Relaxed structures from a DFT study of interstitial B inside the layer in free-standing monolayer InSe

They can include metastable forms and reference structures, such as a clean host or a free molecule. Learned potentials proposed many of the starting structures, and made any amorphous part.

A slab (BIn72Se72, charge -2, net moment 1 μB), relaxed in r2SCAN+rVV10:
145
Lattice="24.0428 0 0 -12.0214 20.8217 0 0 0 21" pbc="T T F"
Se 0.078 2.564 7.32
Se 9.934 19.524 7.526
Se -2.005 5.993 7.572
Se 0.024 9.343 7.748
Se 4.016 2.331 7.818
Se 8.035 2.319 7.818
Se 2.032 5.824 7.79
Se 6.037 5.798 7.786
Se 10.038 5.781 7.83
Se 14.041 5.764 7.835
Se 18.047 5.75 7.795
Se 16.03 9.248 7.82
Se -4.028 9.316 7.769
Se 4.028 9.294 7.794
Se 8.026 9.266 7.838
Se 12.028 9.251 7.841
Se 14.014 12.729 7.847
Se -6.034 12.763 7.823
Se -2.005 12.773 7.81
Se 2.028 12.779 7.837
Se -4.015 16.223 7.833
Se -10.025 19.694 7.771
Se -6.021 19.683 7.833
Se -1.987 19.68 7.849
Se 12.054 2.309 7.852
Se 16.069 2.281 7.878
Se 20.118 2.257 7.896
Se 10.014 12.73 7.859
Se 6.022 12.751 7.856
Se -8.05 16.232 7.85
Se 0.018 16.229 7.859
Se 4.049 16.245 7.904
Se 11.991 16.2 7.912
Se 2.063 19.681 7.905
Se 8.022 16.216 7.98
Se 6.205 19.763 8.056
In -0.136 0.232 8.651
In -1.851 3.649 8.867
In 1.893 3.45 8.998
In -3.978 6.964 9.018
In -0.022 6.996 8.995
In -2.002 10.431 9.046
In 3.96 0.019 9.089
In 8.01 0.01 9.101
In 14.081 3.448 9.127
In 18.122 3.431 9.109
In 6.013 3.487 9.073
In 10.039 3.462 9.104
In 8.023 6.939 9.091
In 12.048 6.929 9.106
In 16.072 6.915 9.083
In 4.022 6.965 9.054
In -6.012 10.434 9.082
In 2.014 10.441 9.073
In 6.013 10.43 9.105
In 10.028 10.417 9.12
In 14.04 10.407 9.108
In -8.034 13.914 9.111
In -4.016 13.902 9.094
In 0.004 13.903 9.105
In 4.028 13.925 9.139
In 12.015 13.885 9.144
In -10.062 17.427 9.122
In -6.03 17.373 9.106
In -2.004 17.366 9.117
In 0.036 20.818 9.132
In 8.02 13.89 9.167
In 2.03 17.37 9.161
In 6.038 17.462 9.215
In 10.029 17.505 9.168
In 4.133 20.796 9.191
In 20.67 0.125 9.428
B 22.777 0.728 10.499
In 22.248 2.851 11.563
In 1.878 3.386 11.828
In -3.92 6.843 11.805
In -0.085 6.859 11.78
In 4.003 6.932 11.828
In -2.006 10.379 11.833
In 3.919 -0.001 11.875
In 7.977 0.002 11.885
In 14.069 3.447 11.911
In 18.111 3.412 11.887
In 6.003 3.473 11.852
In 10.028 3.46 11.888
In 8.013 6.928 11.875
In 12.045 6.924 11.889
In 16.076 6.904 11.868
In -5.99 10.383 11.864
In 1.977 10.371 11.856
In 5.996 10.4 11.889
In 10.024 10.404 11.904
In 14.043 10.396 11.892
In -4.02 13.874 11.878
In -0.016 13.867 11.889
In 3.986 13.858 11.922
In 8.001 13.857 11.941
In 12.009 13.869 11.923
In 16.018 13.88 11.895
In -2.026 17.349 11.901
In 1.988 17.34 11.949
In -6.039 17.357 11.89
In 13.985 17.382 11.908
In -0.019 20.812 11.913
In 5.952 17.341 12
In 9.982 17.457 11.998
In 4.002 20.786 11.978
In 7.942 20.601 12.13
In 23.773 -0.001 12.346
Se -1.992 5.566 12.943
Se 1.99 5.769 13.016
Se 3.987 2.336 13.085
Se 8.005 2.321 13.15
Se 20.126 2.271 13.1
Se 6.003 5.784 13.136
Se 18.081 5.765 13.115
Se -3.991 9.195 13.089
Se -0.022 9.193 13.089
Se 3.99 9.232 13.138
Se 16.05 9.228 13.143
Se -6.015 12.703 13.147
Se -2.024 12.692 13.135
Se -6.06 19.677 13.146
Se 12.028 2.315 13.175
Se 16.064 2.319 13.202
Se 10.024 5.78 13.154
Se 14.051 5.781 13.16
Se 8.01 9.238 13.157
Se 12.034 9.238 13.165
Se 1.969 12.676 13.157
Se 5.987 12.688 13.2
Se 10.019 12.694 13.209
Se 14.031 12.704 13.178
Se 3.942 16.13 13.248
Se 7.994 16.15 13.206
Se -8.035 16.195 13.162
Se -4.035 16.187 13.162
Se -0.043 16.171 13.185
Se 12.011 16.177 13.178
Se -10.046 19.655 13.226
Se -2.048 19.666 13.172
Se 1.94 19.652 13.226
Se 5.83 19.562 13.421
Se 0.08 2.456 13.466
Se 9.841 19.469 13.68

A slab (BIn72Se72, charge -2, net moment 1 μB), relaxed in r2SCAN+rVV10:
145
Lattice="24.0428 0 0 -12.0214 20.8217 0 0 0 21" pbc="T T F"
Se -9.828 19.573 7.381
Se -7.931 16.122 7.578
Se -5.897 19.64 7.57
Se 3.954 2.339 7.673
Se 8.011 2.314 7.7
Se 12.038 2.316 7.713
Se 5.98 5.79 7.713
Se 10.008 5.784 7.704
Se 14.028 5.778 7.727
Se -3.984 9.22 7.737
Se 8.004 9.248 7.719
Se 12.013 9.249 7.702
Se 16.033 9.239 7.709
Se 4.008 9.253 7.736
Se -5.978 12.685 7.674
Se -1.964 12.696 7.711
Se 2.034 12.718 7.743
Se 6.026 12.739 7.734
Se 10.008 12.721 7.71
Se 14.022 12.719 7.681
Se -3.941 16.163 7.666
Se 0.057 16.188 7.719
Se 11.949 16.197 7.689
Se -1.935 19.66 7.69
Se -0.016 2.289 7.817
Se 16.064 2.317 7.786
Se 1.988 5.815 7.766
Se 18.046 5.758 7.777
Se 0.01 9.226 7.761
Se 4.062 16.212 7.774
Se 8.061 16.245 7.837
Se 2.072 19.671 7.752
Se 6.099 19.686 7.825
Se -1.981 5.716 7.863
Se 10.148 19.735 7.949
Se 20.084 2.292 7.97
In -9.963 17.348 8.759
In -7.969 20.789 8.821
In -7.986 13.866 8.927
In -5.977 17.354 8.874
In -3.979 20.802 8.938
In 12.066 0.002 8.988
In 5.95 3.449 8.954
In 10.009 3.464 8.974
In 14.032 3.466 9.012
In 7.983 6.921 8.984
In 12.009 6.935 8.981
In 16.035 6.933 9.007
In -5.992 10.388 8.979
In -1.983 10.388 9.016
In 2.009 10.394 9.027
In 6.002 10.413 9.001
In 10.007 10.409 8.983
In 14.023 10.41 8.963
In -3.98 13.857 8.951
In 0.024 13.872 8.997
In 4.029 13.885 9.025
In 8.028 13.892 9.02
In 12.021 13.895 8.963
In -1.965 17.346 8.962
In 2.041 17.355 9.022
In -11.616 20.759 9.028
In 16.095 0 9.059
In 1.978 3.529 9.139
In 18.047 3.472 9.118
In -3.982 6.913 9.053
In 0.008 6.928 9.124
In 3.989 6.94 9.062
In 6.043 17.385 9.096
In 10.071 17.415 9.139
In 8.104 20.798 9.25
In -1.913 3.408 9.253
B 1.068 0.183 11.153
In 14.039 17.31 11.535
In -7.813 20.725 11.609
In 1.708 2.4 11.676
In 5.899 3.442 11.738
In 14.008 10.425 11.746
In -8.014 13.898 11.711
In -3.99 13.858 11.734
In 12.011 13.901 11.747
In -5.974 17.328 11.665
In -1.985 17.346 11.746
In -3.98 20.803 11.727
In 12.033 0.004 11.77
In 16.028 0.008 11.844
In 9.977 3.463 11.756
In 13.988 3.476 11.795
In 7.959 6.909 11.768
In 11.99 6.941 11.765
In -4.038 7.001 11.831
In 16.003 6.965 11.79
In -6.026 10.438 11.761
In -1.986 10.395 11.801
In 2.004 10.392 11.815
In 5.981 10.391 11.784
In 9.998 10.408 11.766
In 0.011 13.875 11.781
In 4.018 13.881 11.809
In 8.003 13.871 11.799
In 2.017 17.353 11.807
In 17.973 3.515 11.896
In 0.074 6.877 11.917
In 3.883 6.864 11.851
In 6.023 17.387 11.884
In 10.022 17.432 11.937
In 20.058 0.042 12.042
In 23.085 0.533 12.112
In -2.029 3.569 12.055
Se -10.091 19.742 12.51
Se -8.016 16.23 12.929
Se 4.028 2.133 13.01
Se 7.971 2.296 12.988
Se 11.977 2.315 13.05
Se 5.986 5.741 13.044
Se 9.993 5.777 13.034
Se 8.006 9.235 13.037
Se 12.013 9.26 13.031
Se 16.004 9.292 13.04
Se -2.002 12.733 13.046
Se 10.032 12.718 13.046
Se 14.031 12.742 13.002
Se -6.023 12.759 13.015
Se -3.996 16.172 12.986
Se 12.118 16.205 13.005
Se -5.901 19.567 13.031
Se -1.985 19.656 13.025
Se 15.947 2.328 13.119
Se 2.002 5.654 13.071
Se 13.99 5.802 13.054
Se 17.979 5.862 13.118
Se 4.011 9.245 13.074
Se -4.045 9.333 13.078
Se 0.001 9.282 13.1
Se 2.006 12.73 13.068
Se 6.011 12.701 13.075
Se 8.006 16.143 13.112
Se -0.003 16.192 13.052
Se 3.997 16.185 13.1
Se 1.978 19.665 13.081
Se -2.077 5.964 13.188
Se 5.924 19.67 13.199
Se 19.903 2.413 13.258
Se -0.141 2.679 13.619
Se 9.774 19.467 13.557

A slab (BIn72Se72, net moment 1 μB), relaxed in r2SCAN+rVV10:
145
Lattice="24.0428 0 0 -12.0214 20.8217 0 0 0 21" pbc="T T F"
Se 10.021 18.981 7.203
Se 10.019 12.686 8.341
Se -0.008 2.326 8.428
Se 3.993 2.316 8.417
Se 8.01 2.313 8.4
Se 12.026 2.314 8.4
Se 16.043 2.315 8.417
Se 20.044 2.327 8.429
Se -2.004 5.786 8.427
Se 1.997 5.779 8.415
Se 6.004 5.775 8.402
Se 10.018 5.775 8.397
Se 14.031 5.775 8.403
Se 18.038 5.779 8.416
Se 3.996 9.237 8.392
Se 8.007 9.235 8.388
Se 12.028 9.235 8.388
Se 16.039 9.238 8.392
Se -4.004 9.251 8.402
Se -0.003 9.251 8.402
Se -6.005 12.719 8.385
Se -2.004 12.722 8.39
Se 1.998 12.72 8.385
Se 5.989 12.688 8.357
Se 14.047 12.689 8.358
Se 7.956 16.117 8.35
Se 12.079 16.117 8.351
Se -8.003 16.192 8.364
Se -4.005 16.197 8.386
Se -0.003 16.197 8.385
Se 3.995 16.193 8.362
Se -10.053 19.689 8.384
Se -6.025 19.672 8.4
Se -2.003 19.669 8.394
Se 2.019 19.672 8.4
Se 6.048 19.69 8.383
B 10.017 19.961 8.76
In 10.017 17.307 9.463
In 8.005 13.809 9.63
In 12.032 13.81 9.631
In -8.015 13.879 9.644
In 4.009 13.88 9.643
In -10.001 17.368 9.627
In 5.993 17.368 9.626
In 8.009 -0.002 9.67
In 12.028 -0.002 9.67
In 20.089 0.005 9.705
In 23.987 0.001 9.7
In -2.003 3.479 9.714
In 1.995 3.469 9.704
In 6.006 3.464 9.682
In 10.018 3.463 9.675
In 14.03 3.464 9.682
In 18.039 3.47 9.704
In -4.009 6.945 9.693
In 0.002 6.945 9.692
In 4.003 6.933 9.681
In 8.012 6.927 9.672
In 12.023 6.927 9.672
In 16.032 6.933 9.682
In -6.009 10.41 9.669
In -2.004 10.413 9.675
In 2.002 10.41 9.668
In 6 10.392 9.66
In 10.018 10.391 9.651
In 14.034 10.392 9.66
In -4.006 13.884 9.661
In -0.001 13.884 9.661
In -6.011 17.351 9.659
In -2.004 17.353 9.665
In 2.003 17.351 9.658
In -8.046 20.815 9.675
In 4.04 20.814 9.676
In 10.017 17.473 12.293
In 6.012 10.417 12.445
In 10.018 10.41 12.438
In 14.022 10.417 12.446
In -8.02 13.888 12.429
In -4.008 13.887 12.446
In 0.001 13.887 12.446
In 4.014 13.889 12.428
In 8.025 13.863 12.406
In 12.01 13.864 12.406
In -9.997 17.384 12.408
In -6.012 17.353 12.444
In -2.004 17.355 12.45
In 2.005 17.353 12.444
In 5.989 17.384 12.407
In 4.002 0 12.462
In 8.015 0.001 12.455
In 12.021 0.001 12.454
In 16.035 0 12.464
In 0.052 0.054 12.477
In 19.986 0.054 12.483
In -2.004 3.479 12.502
In 1.999 3.483 12.489
In 6.01 3.471 12.466
In 10.018 3.468 12.461
In 14.026 3.47 12.467
In 18.036 3.483 12.49
In 4.01 6.947 12.466
In 8.014 6.938 12.456
In 12.021 6.937 12.457
In 16.025 6.947 12.467
In -4.01 6.952 12.477
In 0.002 6.952 12.476
In -6.013 10.418 12.454
In -2.004 10.419 12.459
In 2.006 10.418 12.453
Se 8.063 16.235 13.57
Se 11.972 16.235 13.57
Se 4.01 2.312 13.743
Se 8.015 2.311 13.737
Se 12.02 2.311 13.737
Se 16.026 2.312 13.745
Se 6.013 5.787 13.739
Se 10.017 5.784 13.734
Se 14.022 5.786 13.74
Se -4.01 9.273 13.74
Se 0.003 9.273 13.739
Se 4.013 9.268 13.731
Se 8.016 9.26 13.719
Se 12.019 9.259 13.72
Se 16.022 9.268 13.731
Se -6.02 12.738 13.716
Se -2.003 12.736 13.726
Se 2.014 12.738 13.715
Se 6.022 12.742 13.707
Se 10.018 12.729 13.71
Se 14.013 12.742 13.708
Se -8.028 16.198 13.707
Se -4.01 16.199 13.723
Se 0.002 16.198 13.723
Se 4.02 16.199 13.707
Se -6.009 19.662 13.726
Se -2.003 19.665 13.729
Se 2.002 19.662 13.726
Se 10.019 19.687 13.681
Se 0.005 2.345 13.794
Se 20.031 2.346 13.797
Se -2.003 5.806 13.758
Se 2.01 5.803 13.754
Se 18.025 5.803 13.754
Se -10.004 19.653 13.757
Se 5.997 19.652 13.759

A slab (BIn72Se72, net moment 1 μB), relaxed in HSE06:
145
Lattice="24.2335 0 0 -12.1167 20.9868 0 0 0 21" pbc="T T F"
Se 10.091 19.098 7.231
Se 4.027 2.337 8.429
Se 8.074 2.333 8.416
Se 12.121 2.333 8.416
Se 16.168 2.337 8.428
Se -0.004 2.36 8.434
Se 20.2 2.36 8.434
Se -2.019 5.841 8.437
Se 2.016 5.832 8.43
Se 6.052 5.823 8.42
Se 10.097 5.822 8.416
Se 14.142 5.823 8.42
Se 18.179 5.832 8.429
Se -4.037 9.329 8.418
Se -0.002 9.329 8.418
Se 4.029 9.314 8.411
Se 8.071 9.308 8.409
Se 12.123 9.309 8.408
Se 16.165 9.314 8.411
Se -6.052 12.823 8.403
Se -2.019 12.826 8.408
Se 2.013 12.822 8.404
Se 6.034 12.786 8.378
Se 10.097 12.784 8.364
Se 14.16 12.787 8.378
Se 8.015 16.235 8.361
Se 12.179 16.237 8.361
Se -8.066 16.321 8.381
Se -4.036 16.326 8.403
Se -0.003 16.326 8.403
Se 4.026 16.321 8.381
Se -10.13 19.845 8.397
Se -6.07 19.829 8.413
Se -2.019 19.825 8.41
Se 2.032 19.829 8.414
Se 6.091 19.845 8.397
B 10.099 20.14 8.741
In 10.097 17.411 9.461
In 8.065 13.915 9.628
In 12.13 13.916 9.627
In -8.078 13.991 9.641
In 4.039 13.99 9.641
In -10.082 17.506 9.619
In 6.043 17.505 9.619
In 8.073 -0.001 9.664
In 12.122 -0.001 9.664
In 20.252 0.016 9.675
In 24.177 0.018 9.678
In -2.019 3.515 9.698
In 2.015 3.504 9.694
In 6.054 3.492 9.676
In 10.098 3.491 9.67
In 14.141 3.492 9.675
In 18.18 3.504 9.694
In -4.041 7.004 9.684
In 0.002 7.004 9.684
In 4.036 6.991 9.678
In 8.076 6.982 9.67
In 12.119 6.982 9.67
In 16.159 6.991 9.678
In -6.057 10.494 9.666
In -2.02 10.499 9.67
In 2.018 10.494 9.666
In 6.049 10.473 9.661
In 10.097 10.47 9.652
In 14.146 10.473 9.66
In -4.038 13.996 9.658
In -0.001 13.996 9.659
In -6.058 17.492 9.653
In -2.019 17.493 9.66
In 2.019 17.491 9.653
In -8.107 20.982 9.665
In 4.069 20.983 9.666
In 10.098 17.603 12.302
In -8.083 13.999 12.441
In 4.046 13.998 12.441
In 8.088 13.971 12.417
In 12.108 13.972 12.417
In -10.08 17.518 12.414
In 6.042 17.518 12.414
In 4.033 0 12.466
In 8.078 0.001 12.463
In 12.118 0 12.463
In 16.163 0 12.467
In 20.152 0.048 12.47
In 0.046 0.05 12.471
In -2.018 3.508 12.5
In 2.017 3.51 12.494
In 6.058 3.497 12.474
In 10.098 3.495 12.47
In 14.139 3.497 12.474
In 18.18 3.509 12.493
In -4.04 7.007 12.483
In 0.003 7.007 12.483
In 4.043 7.002 12.477
In 8.078 6.991 12.469
In 12.118 6.991 12.469
In 16.154 7.002 12.476
In -6.06 10.501 12.465
In -2.019 10.503 12.469
In 2.023 10.501 12.465
In 6.061 10.498 12.46
In 10.098 10.49 12.452
In 14.135 10.498 12.46
In -4.039 13.998 12.457
In 0.002 13.998 12.458
In -6.06 17.492 12.452
In -2.019 17.493 12.46
In 2.022 17.492 12.453
Se 8.127 16.36 13.559
Se 12.068 16.36 13.56
Se 4.041 2.329 13.728
Se 8.079 2.329 13.723
Se 12.117 2.329 13.723
Se 16.156 2.33 13.729
Se -2.019 5.849 13.74
Se 2.025 5.846 13.739
Se 6.061 5.83 13.728
Se 10.098 5.828 13.724
Se 14.136 5.831 13.728
Se 18.172 5.846 13.739
Se -4.041 9.345 13.727
Se 0.003 9.345 13.727
Se 4.044 9.34 13.722
Se 8.08 9.33 13.712
Se 12.116 9.331 13.712
Se 16.152 9.34 13.722
Se -6.067 12.839 13.706
Se -2.019 12.838 13.715
Se 2.03 12.839 13.706
Se 6.069 12.841 13.699
Se 10.098 12.828 13.699
Se 14.127 12.841 13.699
Se -8.092 16.329 13.693
Se -4.042 16.329 13.711
Se 0.004 16.328 13.711
Se 4.054 16.329 13.693
Se -10.088 19.811 13.734
Se -6.058 19.82 13.712
Se -2.019 19.822 13.716
Se 2.021 19.82 13.712
Se 6.051 19.811 13.733
Se 10.099 19.839 13.66
Se 0.004 2.359 13.769
Se 20.193 2.358 13.767

A slab (BIn72Se72, charge +2, net moment 1 μB), relaxed in HSE06:
145
Lattice="24.2335 0 0 -12.1167 20.9868 0 0 0 21" pbc="T T F"
Se 12.116 16.187 7.634
Se 10.069 12.738 7.746
Se 14.164 12.738 7.746
Se -7.991 16.206 7.664
Se 7.99 16.206 7.664
Se 10.085 5.793 7.839
Se 14.147 5.793 7.839
Se -4.016 9.317 7.848
Se 4.015 9.317 7.848
Se 8.054 9.273 7.81
Se 12.116 9.264 7.795
Se 16.178 9.273 7.81
Se -6.022 12.773 7.785
Se -2.008 12.816 7.832
Se 2.007 12.816 7.832
Se 6.021 12.773 7.785
Se -4.022 16.314 7.795
Se -0.001 16.324 7.817
Se 4.021 16.314 7.795
Se -10.051 19.692 7.766
Se 10.05 19.692 7.765
Se -6.068 19.82 7.797
Se -2.026 19.826 7.839
Se 2.025 19.825 7.838
Se 6.067 19.82 7.795
Se 8.058 2.323 7.855
Se 12.116 2.317 7.851
Se 16.174 2.323 7.855
Se 3.982 2.382 7.869
Se 20.25 2.382 7.868
Se 6.025 5.811 7.89
Se 18.207 5.811 7.889
Se 0 9.304 7.925
Se -1.985 5.833 7.951
Se 1.984 5.833 7.951
Se 0 2.143 8.765
In 10.038 17.248 8.875
In 14.194 17.248 8.875
In 4.044 0.003 9.012
In 20.188 0.003 9.011
In 10.092 10.424 9.041
In 14.14 10.424 9.041
In 8.057 13.909 9.007
In 12.116 13.871 8.961
In 16.176 13.91 9.007
In -6.063 17.451 9.01
In 6.062 17.451 9.01
In 6.075 3.486 9.134
In 10.1 3.478 9.109
In 14.133 3.478 9.108
In 18.158 3.486 9.133
In -4.052 7.036 9.148
In 4.052 7.036 9.148
In 8.084 6.97 9.104
In 12.116 6.953 9.084
In 16.148 6.97 9.104
In -2.029 10.515 9.128
In 2.028 10.515 9.128
In 6.062 10.468 9.075
In 18.171 10.468 9.075
In -4.037 13.983 9.061
In 0 14.002 9.088
In 4.036 13.982 9.061
In -2.016 17.483 9.075
In 2.015 17.483 9.075
In -4.045 20.972 9.093
In 0 20.976 9.105
In 4.044 20.971 9.092
In 0 7.029 9.246
In 12.116 20.201 9.198
In 2.24 3.653 9.347
In 21.993 3.652 9.347
In 0.001 1.447 11.283
B 12.116 20.161 11.586
In 10.115 17.232 11.667
In 14.118 17.231 11.668
In 3.954 0.046 11.795
In 20.279 0.046 11.793
In 10.098 10.433 11.842
In 14.135 10.433 11.842
In 12.116 13.857 11.765
In 8.089 13.957 11.814
In 16.143 13.957 11.814
In -6.103 17.474 11.812
In 6.102 17.474 11.811
In 6.068 3.482 11.946
In 10.099 3.475 11.911
In 14.134 3.475 11.911
In 18.165 3.482 11.945
In 8.093 6.977 11.904
In 12.116 6.958 11.887
In 16.14 6.977 11.904
In 6.096 10.526 11.874
In 18.136 10.526 11.874
In -2.045 10.57 11.927
In 2.044 10.57 11.927
In -4.059 14.021 11.862
In 0 14.034 11.888
In 4.058 14.021 11.862
In -2.03 17.499 11.874
In 2.029 17.499 11.874
In -4.088 20.976 11.897
In 0 20.977 11.908
In 4.087 20.976 11.896
In -4.103 7.128 11.952
In 0 7.115 12.049
In 4.102 7.128 11.952
In 2.237 3.832 12.163
In 21.996 3.832 12.162
Se -10.468 19.746 12.659
Se 10.466 19.746 12.66
Se 12.116 16.206 13.011
Se 8.083 9.316 13.138
Se 12.116 9.3 13.118
Se 16.15 9.316 13.137
Se 10.098 12.782 13.068
Se 14.135 12.782 13.068
Se -6.086 12.859 13.115
Se 6.085 12.86 13.115
Se -8.119 16.305 13.077
Se 8.118 16.305 13.076
Se -4.088 16.362 13.102
Se 0 16.362 13.14
Se 4.088 16.362 13.101
Se -6.209 19.814 13.071
Se -2.057 19.821 13.141
Se 2.057 19.821 13.14
Se 6.209 19.814 13.071
Se 8.072 2.304 13.176
Se 12.117 2.313 13.168
Se 16.161 2.304 13.175
Se 20.189 2.271 13.25
Se 6.057 5.826 13.174
Se 10.099 5.805 13.162
Se 14.134 5.805 13.161
Se 18.175 5.826 13.173
Se -4.084 9.438 13.193
Se 4.083 9.438 13.194
Se 0 9.464 13.212
Se -2.038 12.904 13.153
Se 2.037 12.904 13.153
Se 4.044 2.271 13.251
Se 0 2.835 13.355
Se -2.093 6.104 13.366
Se 2.092 6.104 13.366

A slab (BIn72Se72, charge +1), relaxed in HSE06:
145
Lattice="24.2335 0 0 -12.1167 20.9868 0 0 0 21" pbc="T T F"
Se -9.935 19.726 7.42
Se -7.976 16.22 7.587
Se -5.917 19.786 7.586
Se 4.012 2.418 7.742
Se -6.018 12.772 7.745
Se -3.963 16.28 7.715
Se 12.03 16.303 7.741
Se -1.952 19.814 7.746
Se 8.089 2.348 7.761
Se 12.138 2.337 7.798
Se 6.059 5.847 7.802
Se 10.099 5.839 7.798
Se 14.143 5.827 7.816
Se 18.187 5.807 7.85
Se -4.01 9.287 7.819
Se 0.016 9.293 7.844
Se 4.042 9.319 7.83
Se 8.075 9.33 7.817
Se 12.11 9.323 7.798
Se 16.163 9.308 7.797
Se -1.977 12.788 7.79
Se 2.048 12.811 7.824
Se 6.07 12.83 7.831
Se 10.083 12.817 7.803
Se 14.129 12.808 7.76
Se 0.055 16.307 7.79
Se 4.079 16.329 7.845
Se 2.07 19.819 7.82
Se 0.008 2.265 7.936
Se 16.182 2.334 7.851
Se -1.997 5.763 7.925
Se 2.01 5.795 7.907
Se 8.104 16.351 7.905
Se 6.129 19.837 7.924
Se 10.163 19.849 7.942
Se 20.231 2.313 7.983
In -10.022 17.414 8.706
In -7.977 20.958 8.706
In -6.012 17.463 8.874
In -11.819 20.82 8.907
In 12.15 0.002 9.042
In 6.072 3.507 9.022
In 10.109 3.504 9.037
In -6.042 10.465 9.042
In 14.138 10.481 9.037
In -8.043 13.949 8.962
In -4.01 13.962 9.001
In 12.118 13.975 9.022
In -1.978 17.48 9.001
In -3.985 20.979 8.962
In 16.172 0.009 9.107
In 14.141 3.502 9.077
In 18.164 3.506 9.145
In 0.004 6.994 9.144
In 4.055 6.996 9.092
In 8.083 6.998 9.064
In 12.118 6.996 9.059
In 16.155 6.991 9.076
In 20.195 6.979 9.106
In -2.004 10.475 9.077
In 2.029 10.485 9.089
In 6.062 10.493 9.08
In 10.099 10.488 9.064
In 0.022 13.98 9.056
In 4.053 13.989 9.09
In 8.087 13.98 9.093
In 2.044 17.487 9.078
In 6.064 17.489 9.145
In 10.125 17.507 9.15
In -1.985 3.461 9.228
In 2.015 3.466 9.15
In 8.127 20.978 9.229
B -11.433 20.595 11.125
In 4.251 0.065 11.489
In 14.187 17.269 11.491
In -6.043 17.481 11.679
In 12.093 0.006 11.841
In 6.056 3.505 11.826
In 10.089 3.503 11.837
In 14.128 10.499 11.837
In 18.16 10.512 11.841
In -8.064 13.976 11.767
In -4.035 13.99 11.8
In 12.111 13.99 11.826
In -2.015 17.488 11.8
In -4.02 20.984 11.767
In 16.074 0.017 11.903
In 14.109 3.512 11.878
In 18.114 3.534 11.941
In -0.006 7.032 11.94
In 4.049 7.005 11.889
In 8.076 6.994 11.865
In 12.105 7.003 11.86
In 16.131 7.013 11.877
In 20.138 7.061 11.902
In -2.023 10.506 11.878
In 2.023 10.5 11.89
In 6.058 10.495 11.88
In 10.099 10.496 11.865
In 0.001 13.992 11.855
In 4.037 13.987 11.89
In 8.077 13.982 11.89
In 2.008 17.487 11.878
In 6.027 17.479 11.941
In 1.963 3.48 11.97
In -2.094 3.645 12.031
In 10.089 17.545 11.969
In 7.915 20.981 12.032
Se -10.171 19.86 12.424
In 23.54 0.408 12.664
Se 4.042 2.21 13.021
Se -4.072 16.343 13.013
Se -8.079 16.36 12.957
Se 12.226 16.38 13.024
Se -6.093 19.805 12.957
Se 8.06 2.305 13.059
Se 12.086 2.329 13.109
Se 6.06 5.803 13.123
Se 10.091 5.822 13.112
Se 14.115 5.843 13.129
Se 4.043 9.331 13.146
Se 8.083 9.325 13.123
Se 12.121 9.338 13.112
Se -4.067 9.388 13.14
Se 16.144 9.356 13.108
Se 2.01 12.833 13.135
Se 6.06 12.823 13.145
Se 10.122 12.839 13.122
Se -6.067 12.859 13.067
Se -2.035 12.851 13.102
Se 14.153 12.854 13.059
Se -0.029 16.327 13.103
Se -2.053 19.813 13.067
Se 1.955 19.817 13.14
Se 16.104 2.343 13.172
Se 20.138 2.367 13.226
Se 2.032 5.838 13.162
Se 18.141 5.871 13.172
Se -2.078 5.967 13.222
Se -0.003 9.366 13.166
Se 4.006 16.309 13.166
Se 8.08 16.312 13.165
Se 5.913 19.805 13.225
Se -0.093 2.717 13.58
Se 9.726 19.713 13.574
